At the revPBE0 level, Tl3SeO3F3 (R3m) shows a calculated band gap of 3.67 eV.